DFT results

- Al(CH3)F2 on Mo(110): rev-vdW-DF2 (remark: this method missed its lab check on binding energies; some starts fell apart, so it may be short-lived) harmonic Gibbs free energy of adsorption at 10 Pa and 200 °C -0.51 eV, harmonic Gibbs free energy of adsorption at 10 Pa and 300 °C -0.25 eV, harmonic Gibbs free energy of adsorption at 10 Pa and 400 °C 0.00 eV
- IrF6 on Ir(111): RPBE//rev-vdW-DF2 (remark: the same calculation in rev-vdW-DF2 missed its lab check on binding energies) harmonic Gibbs free energy of adsorption at 10 Pa and 200 °C 0.01 eV, harmonic Gibbs free energy of adsorption at 10 Pa and 300 °C 0.25 eV, harmonic Gibbs free energy of adsorption at 10 Pa and 400 °C 0.49 eV
- CHCCHCHCCH on W(110): RPBE//rev-vdW-DF2 (remark: the same calculation in rev-vdW-DF2 missed its lab check on binding energies) harmonic Gibbs free energy of adsorption at 10 Pa and 200 °C -5.45 eV, harmonic Gibbs free energy of adsorption at 10 Pa and 300 °C -5.11 eV, harmonic Gibbs free energy of adsorption at 10 Pa and 400 °C -4.77 eV
- CH3Cl adsorbate on NiSi2(111), Si-terminated: r2SCAN+rVV10//rev-vdW-DF2 (remark: the same calculation in rev-vdW-DF2 missed its lab check on binding energies) harmonic Gibbs free energy of adsorption at 10 Pa and 200 °C 0.74 eV, harmonic Gibbs free energy of adsorption at 10 Pa and 300 °C 0.94 eV, harmonic Gibbs free energy of adsorption at 10 Pa and 400 °C 1.13 eV
- chd adsorbed on Ru/Si-terminated CsCl-type RuSi(110), chd: 1,3-cyclohexadiene: rev-vdW-DF2 (remark: this method missed its lab check on binding energies) harmonic Gibbs free energy of adsorption at 10 Pa and 200 °C -0.13 eV, harmonic Gibbs free energy of adsorption at 10 Pa and 300 °C 0.16 eV, harmonic Gibbs free energy of adsorption at 10 Pa and 400 °C 0.44 eV
- IrF5 adsorbed on Al/Ir-terminated IrAl(110): rev-vdW-DF2 (remark: this method missed its lab check on binding energies; some starts fell apart, so it may be short-lived) harmonic Gibbs free energy of adsorption at 10 Pa and 200 °C -4.46 eV, harmonic Gibbs free energy of adsorption at 10 Pa and 300 °C -4.15 eV, harmonic Gibbs free energy of adsorption at 10 Pa and 400 °C -3.84 eV
- CH2CO adsorbate on CoSi2(111), Si-terminated: RPBE//rev-vdW-DF2 (remark: the same calculation in rev-vdW-DF2 missed its lab check on binding energies) harmonic Gibbs free energy of adsorption at 10 Pa and 200 °C 0.49 eV, harmonic Gibbs free energy of adsorption at 10 Pa and 300 °C 0.77 eV, harmonic Gibbs free energy of adsorption at 10 Pa and 400 °C 1.05 eV
- AlHBr2 adsorbate on Al3Ta(110), Al-terminated: r2SCAN+rVV10//rev-vdW-DF2 (remark: the same calculation in rev-vdW-DF2 missed its lab check on binding energies) harmonic Gibbs free energy of adsorption at 10 Pa and 200 °C -1.20 eV, harmonic Gibbs free energy of adsorption at 10 Pa and 300 °C -0.93 eV, harmonic Gibbs free energy of adsorption at 10 Pa and 400 °C -0.67 eV
- cyclo-CH2CH2CH2CH2CH2CH2CH2CH2 adsorption structure on Rh(211): optB88-vdW//rev-vdW-DF2 (remark: the same calculation in rev-vdW-DF2 missed its lab check on binding energies) harmonic Gibbs free energy of adsorption at 10 Pa and 200 °C 0.10 eV, harmonic Gibbs free energy of adsorption at 10 Pa and 300 °C 0.35 eV, harmonic Gibbs free energy of adsorption at 10 Pa and 400 °C 0.61 eV
- cyclo[CH(SiH3)CHCHCHCH] adsorbed on Si/Ti-terminated C54-TiSi2(131) (axes a < b < c): r2SCAN+rVV10//rev-vdW-DF2 (remark: the same calculation in rev-vdW-DF2 missed its lab check on binding energies) harmonic Gibbs free energy of adsorption at 10 Pa and 200 °C -1.03 eV, harmonic Gibbs free energy of adsorption at 10 Pa and 300 °C -0.72 eV, harmonic Gibbs free energy of adsorption at 10 Pa and 400 °C -0.41 eV
- TiCpCl3 adsorbed on Al-terminated γ-TiAl(110): optB88-vdW//rev-vdW-DF2 (remark: the same calculation in rev-vdW-DF2 missed its lab check on binding energies) harmonic Gibbs free energy of adsorption at 10 Pa and 200 °C 0.21 eV, harmonic Gibbs free energy of adsorption at 10 Pa and 300 °C 0.46 eV, harmonic Gibbs free energy of adsorption at 10 Pa and 400 °C 0.71 eV
- CF2O on Ru(0001): rev-vdW-DF2 (remark: this method missed its lab check on binding energies; some starts fell apart, so it may be short-lived) harmonic Gibbs free energy of adsorption at 10 Pa and 200 °C 0.38 eV, harmonic Gibbs free energy of adsorption at 10 Pa and 300 °C 0.64 eV, harmonic Gibbs free energy of adsorption at 10 Pa and 400 °C 0.90 eV
- CoO on Co(0001): r2SCAN+rVV10//rev-vdW-DF2 (remark: the same calculation in rev-vdW-DF2 missed its lab check on binding energies) harmonic Gibbs free energy of adsorption at 10 Pa and 200 °C -3.69 eV, harmonic Gibbs free energy of adsorption at 10 Pa and 300 °C -3.43 eV, harmonic Gibbs free energy of adsorption at 10 Pa and 400 °C -3.17 eV
- NH3* on Si-terminated IrSi(011) (setting with b < a < c): optB88-vdW//rev-vdW-DF2 (remark: the same calculation in rev-vdW-DF2 missed its lab check on binding energies) harmonic Gibbs free energy of adsorption at 10 Pa and 200 °C -0.05 eV, harmonic Gibbs free energy of adsorption at 10 Pa and 300 °C 0.17 eV, harmonic Gibbs free energy of adsorption at 10 Pa and 400 °C 0.39 eV
- HCN* on Si-terminated PtSi(011) (setting with b < a < c): r2SCAN+rVV10//rev-vdW-DF2 (remark: the same calculation in rev-vdW-DF2 missed its lab check on binding energies) harmonic Gibbs free energy of adsorption at 10 Pa and 200 °C -0.15 eV, harmonic Gibbs free energy of adsorption at 10 Pa and 300 °C 0.10 eV, harmonic Gibbs free energy of adsorption at 10 Pa and 400 °C 0.35 eV
- SiI2 adsorbate on the Ni/Si-terminated NiSi(111) facet: RPBE//rev-vdW-DF2 (remark: the same calculation in rev-vdW-DF2 missed its lab check on binding energies; the surface itself rearranges; a bond is so stretched that an adsorbate may be little more than its pieces; some starts fell apart, so it may be short-lived) harmonic Gibbs free energy of adsorption at 10 Pa and 200 °C -0.43 eV, harmonic Gibbs free energy of adsorption at 10 Pa and 300 °C -0.16 eV, harmonic Gibbs free energy of adsorption at 10 Pa and 400 °C 0.11 eV
- AlH(CH3)Br adsorbed on Al/Sc-terminated Al3Sc(111): RPBE//rev-vdW-DF2 (remark: the same calculation in rev-vdW-DF2 missed its lab check on binding energies; some starts fell apart, so it may be short-lived) harmonic Gibbs free energy of adsorption at 10 Pa and 200 °C 0.27 eV, harmonic Gibbs free energy of adsorption at 10 Pa and 300 °C 0.53 eV, harmonic Gibbs free energy of adsorption at 10 Pa and 400 °C 0.79 eV
- WBr5 on Si-terminated tetragonal WSi2(112): rev-vdW-DF2 (remark: this method missed its lab check on binding energies) harmonic Gibbs free energy of adsorption at 10 Pa and 200 °C -1.95 eV, harmonic Gibbs free energy of adsorption at 10 Pa and 300 °C -1.66 eV, harmonic Gibbs free energy of adsorption at 10 Pa and 400 °C -1.37 eV
- Si2H6 adsorbed at the Ni-terminated (100) face of δ-Ni2Si, with axes b < a < c: RPBE//rev-vdW-DF2 (remark: the same calculation in rev-vdW-DF2 missed its lab check on binding energies) harmonic Gibbs free energy of adsorption at 10 Pa and 200 °C -0.77 eV, harmonic Gibbs free energy of adsorption at 10 Pa and 300 °C -0.49 eV, harmonic Gibbs free energy of adsorption at 10 Pa and 400 °C -0.21 eV
- Si(CH3)3(OCH(CH2N(CH3)2)(CH3)) adsorbed on Ni(111): rev-vdW-DF2 (remark: this method missed its lab check on binding energies) harmonic Gibbs free energy of adsorption at 10 Pa and 200 °C 0.05 eV, harmonic Gibbs free energy of adsorption at 10 Pa and 300 °C 0.36 eV, harmonic Gibbs free energy of adsorption at 10 Pa and 400 °C 0.66 eV
- H2 on Si-terminated tetragonal MoSi2(112): r2SCAN+rVV10//rev-vdW-DF2 (remark: the same calculation in rev-vdW-DF2 missed its lab check on binding energies) harmonic Gibbs free energy of adsorption at 10 Pa and 200 °C 0.64 eV, harmonic Gibbs free energy of adsorption at 10 Pa and 300 °C 0.77 eV, harmonic Gibbs free energy of adsorption at 10 Pa and 400 °C 0.90 eV
- H2O adsorbed on Al-terminated Al3Ti(110): rev-vdW-DF2 (remark: this method missed its lab check on binding energies) harmonic Gibbs free energy of adsorption at 10 Pa and 200 °C 0.56 eV, harmonic Gibbs free energy of adsorption at 10 Pa and 300 °C 0.77 eV, harmonic Gibbs free energy of adsorption at 10 Pa and 400 °C 0.98 eV
- TaF4 adsorbed on N-terminated ε-TaN(10-11): r2SCAN+rVV10//rev-vdW-DF2 (remark: the same calculation in rev-vdW-DF2 missed its lab check on binding energies) harmonic Gibbs free energy of adsorption at 10 Pa and 200 °C -3.42 eV, harmonic Gibbs free energy of adsorption at 10 Pa and 300 °C -3.12 eV, harmonic Gibbs free energy of adsorption at 10 Pa and 400 °C -2.83 eV
- NH3 adsorbate on the Co/Si-terminated CoSi(100) facet: optB88-vdW//rev-vdW-DF2 (remark: the same calculation in rev-vdW-DF2 missed its lab check on binding energies) harmonic Gibbs free energy of adsorption at 10 Pa and 200 °C -0.03 eV, harmonic Gibbs free energy of adsorption at 10 Pa and 300 °C 0.20 eV, harmonic Gibbs free energy of adsorption at 10 Pa and 400 °C 0.42 eV
- CH3OH adsorbate on Mo3Si(110), Si-terminated: r2SCAN+rVV10//rev-vdW-DF2 (remark: the same calculation in rev-vdW-DF2 missed its lab check on binding energies) harmonic Gibbs free energy of adsorption at 10 Pa and 200 °C 0.38 eV, harmonic Gibbs free energy of adsorption at 10 Pa and 300 °C 0.62 eV, harmonic Gibbs free energy of adsorption at 10 Pa and 400 °C 0.86 eV
- Al(N(CH3)2)2F adsorbed on Al-terminated RuAl(100): r2SCAN+rVV10//rev-vdW-DF2 (remark: the same calculation in rev-vdW-DF2 missed its lab check on binding energies) harmonic Gibbs free energy of adsorption at 10 Pa and 200 °C -2.09 eV, harmonic Gibbs free energy of adsorption at 10 Pa and 300 °C -1.76 eV, harmonic Gibbs free energy of adsorption at 10 Pa and 400 °C -1.44 eV